scandium oxide bromide in Pnma
functional: r2SCAN+rVV10
bulk modulus: 30 GPa

NbP4O12 in Pbcn
functional: r²SCAN
bulk modulus: 5 GPa

ZnIrSbS2 in Pca21
functional: r2SCAN+rVV10
bulk modulus: 124 GPa

Ca4MgIr in F-43m
functional: r²SCAN
bulk modulus: 34 GPa

TaGeAs in C2/m
functional: r²SCAN
bulk modulus: 126 GPa

ilmenite NiTiO3 in R-3
functional: r2SCAN+U
bulk modulus: 201 GPa

SrTa2Si4O14 in Pc
functional: r²SCAN
bulk modulus: 97 GPa

PdRa6Te3 in P-3m1
functional: r2SCAN+rVV10
bulk modulus: 17 GPa

AlCsTe2 in I4/mcm
functional: r2SCAN+rVV10
bulk modulus: 21 GPa

CsRbIn2O3 in P213
functional: r²SCAN
bulk modulus: 51 GPa

WCs3SbTe3 in Pnma
functional: r2SCAN+rVV10
bulk modulus: 13 GPa

mercury amide chloride in Pmma
functional: r2SCAN+rVV10
bulk modulus: 38 GPa